Calculated properties

With r2SCAN meta-GGA, we obtain for the (321) surface of BaIr2P4 (I4/mmm) a γ<sub>surf</sub> of 0.71 J/m^2.
Calculations on strontium titanium oxide (SrTi<sub>3</sub>O<sub>7</sub>) (P2<sub>1</sub>/m) with r2SCAN meta-GGA yield a ΔE<sub>f</sub> of -3.38 eV atom⁻¹.
Calculations on the (130) surface of Er4Mg3Si2 (Cmmm) with r2SCAN meta-GGA yield a WF of 3.52 eV.
With r2SCAN meta-GGA, we obtain for GaMgBO<sub>4</sub> (Imma) a volume of 8.3 A^3/atom.
With RPBE, we obtain for the (0001) surface of MgRh2Sn2 (P-3m1) an energy of adsorption of CO (GGA-RPBE) of -1.11 eV.
Calculations on intermetallic BaCuGa (C2/m) with r2SCAN meta-GGA yield a modulus of elasticity in shear of 15 GPa and a modulus of elasticity in tension of 40 GPa.
Calculations on cadmium tin phosphide (Cd<sub>7</sub>SnP<sub>16</sub>) (P1) with r²SCANh yield a calculated energy band gap of 1.27 eV.
With r2SCAN meta-GGA, we obtain for lanthanum silver oxide (LaAgO<sub>3</sub>) (Pbcm) a ΔE<sub>f</sub> of -1.99 eV atom⁻¹.